HSE06 on r2SCAN geometries gives O_C at an a-type edge threading dislocation in silicon carbide in P63mc, No. 186 (4H, Burgers vector b = 1/3⟨11-20⟩, dislocation line ∥ [0001], (1-100) glide plane, most stable core found, one defect every 10.1 Å along the dislocation) (remark: the same calculation in r2SCAN missed its lab check in Si; may not be converged with the cell's size; a better reconstructed core would probably bind less) a defect–dislocation binding energy at E_F = E_V + 0.97 eV, positive for attraction of 3.54 eV and a defect–dislocation binding energy at E_F = E_V + 1.89 eV, positive for attraction of 5.22 eV.
PBE0-D3(BJ) on r2SCAN+rVV10 geometries predicts that the reaction Si-Si + HCl → Si-Cl + H-Si of one molecule with one Si-Si bond in amorphous SiOₓ with x = 1.75 (modelled as Si40O70) (lowest found in a search over such bonds) (remark: barely checked against measurements; the glass is a bond-switching model; probably about 0.2 eV too low, to judge by coupled cluster on molecules) has a transition-state energy relative to the gas-phase molecule and pristine glass of 1.10 eV.
RPBE//rev-vdW-DF2 predicts that the reaction MoH2Cp2* → MoHCp2* + H* on Si-terminated tetragonal MoSi2(112) precovered with 3.0 (Cp) per nm² (lateral cell area: 1.65 nm²) (remark: the search may have missed a lower arrangement of the layer; any barrier to entering the layer is left out) has a saddle-point energy with respect to the gaseous reactant of 2.22 eV.
HSE predicts that a Ru-for-In substitution (RuIn) in c-indium oxide (at the In site with 6 O neighbors (average distance 2.18 Å), spin moment 2 μB in the +1 charge state and 1 μB in the 0 charge state) (remark: such values missed their lab check) has a Franck–Condon shift d_FC in charge state +1, from the geometry of charge state 0 of 0.73 eV, a Huang–Rhys factor for lattice relaxation after the charge-state change 0 → +1, evaluated in charge state +1 of 14, a 1D effective phonon energy ħΩ, charge +1, +1/0 CCD of 48 meV, a Franck–Condon shift d_FC in charge state 0, from the geometry of charge state +1 of 0.73 eV, a Huang–Rhys factor for lattice relaxation after the charge-state change +1 → 0, evaluated in charge state 0 of 14 and a 1D effective phonon energy ħΩ, charge 0, +1/0 CCD of 45 meV.
r2SCAN + one-dimensional multiphonon theory with HSE06 coupling predicts that a substitutional As impurity next to a substitutional Sb impurity (AsSi–SbSi) in diamond cubic silicon (spin magnetic moments of 0 and 1 μB in charge states +2 and +1, respectively) (remark: the pair isn't bound at some charges; other routes probably dominate; such values missed their lab check badly, and real capture can be far faster) has a direct multiphonon hole capture cross-section at 300 K, charge state +1 of 1e-22 cm².
DD-PBE0 on HSE06 geometries predicts that a Ga-for-Al substitution next to an Y-for-Al substitution (GaAl–YAl) in 2H-aluminum nitride (charge +1, spin 1/2, about C1 symmetry, nucleus: Al with 4 N at 1.85 to 1.91 Å, 1.91 Å from the atom with the most spin) (remark: the isotropic part lacks core polarization) has an isotropic component of the aluminum-27 hyperfine interaction of -26.2 MHz and a b(²⁷Al) = (A_∥ − A_iso)/2 of 0.74 MHz.
r2SCAN ΔSCF predicts that Ca on Ga's site next to a vacancy of N in wurtzite GaN in P63mc (charge +2, atom: N with 3 Ga at 1.90 Å and 1 Ca at 2.22 Å, 2.2 Å from the defect) (remark: such values missed their lab check) has a N 1s core-level shift (CLS) referenced to the ideal bulk crystal of -0.24 eV, an initial-state component of the nitrogen 1s XPS chemical shift, referenced to the defect-free host of -0.29 eV and a final-state contribution to the N 1s core-level shift relative to the perfect crystal of 0.05 eV.
r2SCAN+rVV10 predicts that a gain peak (mostly the C-C stretch of C bonded to three C and Ru) in the infrared difference spectrum (after less before, reacting groups only, field normal to the surface, 20 cm-1 line width) of the step Ru(dmbd)(CO)3 → Ru(dmbd)(CO)2* + CO* (dmbd = 2,3-dimethylbutadiene) on bare (110)-oriented Mo (A_cell = 1.1 nm²) (remark: such values missed their lab check in r2SCAN+rVV10; the product may have lower forms) has a harm. freq. of 1420 cm-1.
r²SCAN gives a Ga-site vacancy close to the SiO2/GaN(1-100) interface (3.4 Å into the GaN from interface 2, at a site bonded to 4 N, Fermi level at the VBM of GaN, against α-Ga) (remark: one site in one model; a broken-symmetry spin state; not checked against measurements) a formation energy, charge state +1 of 7.37 eV.
r²SCAN gives the 12 O atoms (those within 4 Å of the defect) at interstitial H (charge -1; as H on metal; nearest metals Zn at 1.7 Å, In at 1.8 Å, Zn at 2.7 Å, Zn at 2.8 Å and Zn at 3.0 Å) in a-InGaZnO (In:Ga:Zn = 2:1:3) (remark: not checked against measurements; a learned potential made the glass; usually not the lowest form at this charge; includes a lasting rearrangement of the glass; without the cell's charged background, about 0.2 eV higher per unit of positive charge) a mean initial-state O 1s core-level shift (CLS) in binding energy vs. the same atoms without the defect of -0.12 eV.
r²SCAN predicts that interstitial K diffusion in cuprite (cuprous oxide) (path: the lowest for long-range travel, charge +1) (remark: a rival form or path lies close; it may have changed its form; not checked against measurements) has a minimum hopping barrier among orientations at ε_biaxial = -2% in the (001) plane of 0.272 eV.
harmonic transition-state theory on RPBE//rev-vdW-DF2 gives the reaction CH3C(O)CHCHCHCH* + O* → CH2C(O)CHCHCHCH* + OH* on Pt(111) (remark: the barrier may be too low, as DFT didn't follow the whole path) a log10 of the forward rate constant in s⁻¹ at 200 °C, per site at unit coverages of -1.9, a log10 of the forward rate constant in s⁻¹ at 300 °C, per site at unit coverages of 0.4, a log10 of the forward rate constant in s⁻¹ at 400 °C, per site at unit coverages of 2.1 and a lg(k_rev/s⁻¹) at 300 °C, site-normalised, unit coverages of 1.8.